r²SCAN+rVV10, with faces that a learned potential relaxed and DFT didn't predicts that InS (P63/mmc) has a 5 nm particle formation energy from slabs optimized with a machine learning potential rather than DFT of -0.600 eV atom⁻¹.
r²SCAN, with faces that a learned potential relaxed and DFT didn't gives Zr5Pb2B8 (P-6m2) a 5 nm particle formation energy from slabs optimized with a machine learning potential rather than DFT of -0.694 eV atom⁻¹.
r²SCAN, with faces that a learned potential relaxed and DFT didn't gives Ti6Hg2O3 (P-3m1) a 5 nm particle formation energy from slabs optimized with a machine learning potential rather than DFT of -1.373 eV atom⁻¹.
r²SCAN+rVV10, with faces that a learned potential relaxed and DFT didn't gives PbHf2SnSe2S4 (P21/c) a 5 nm particle formation energy from slabs optimized with a machine learning potential rather than DFT of -1.216 eV atom⁻¹.
PBEsol, with faces that a learned potential relaxed and DFT didn't predicts that CaB2O4-I has a 5 nm particle formation energy from slabs optimized with a machine learning potential rather than DFT of -2.688 eV atom⁻¹.
BEEF-vdW, with faces that a learned potential relaxed and DFT didn't gives Gd2Ge2O7 (P41212) a 5 nm particle formation energy from slabs optimized with a machine learning potential rather than DFT of -2.407 eV atom⁻¹.
r²SCAN, with faces that a learned potential relaxed and DFT didn't gives KNi2Si2 (I4/mmm) a 5 nm particle formation energy from slabs optimized with a machine learning potential rather than DFT of -0.072 eV atom⁻¹.
r²SCAN+U, with faces that a learned potential relaxed and DFT didn't gives Ruddlesden-Popper BaLa2Fe2O7 a 5 nm particle formation energy from slabs optimized with a machine learning potential rather than DFT of -2.744 eV atom⁻¹.
PBEsol, with faces that a learned potential relaxed and DFT didn't gives Zr6GeBiN2 (Pmmn) a 5 nm particle formation energy from slabs optimized with a machine learning potential rather than DFT of -0.925 eV atom⁻¹.
r²SCAN+rVV10, with faces that a learned potential relaxed and DFT didn't predicts that K2Ti4O9 (C2/m) has a 5 nm particle formation energy from slabs optimized with a machine learning potential rather than DFT of -3.085 eV atom⁻¹.
r²SCAN, with faces that a learned potential relaxed and DFT didn't predicts that MgFe17Hg4Zn4 (P4/m) has a 5 nm particle formation energy from slabs optimized with a machine learning potential rather than DFT of 0.278 eV atom⁻¹.
r²SCAN+rVV10, with faces that a learned potential relaxed and DFT didn't gives Ta10Te5Se13 (Cmc21) a 5 nm particle formation energy from slabs optimized with a machine learning potential rather than DFT of -0.614 eV atom⁻¹.